1. interface-adjacent O vacancy in the SiO2/4H-SiC(11-20) heterostructure, distance to interface 2 = 2.2 Å, in a-SiO2, Si coordination number 2: DFT-HSE06 (remark: one site in one model; shallow levels aren't counted) stable net charge throughout the forbidden gap of the 4H polytype of SiC 0.00 e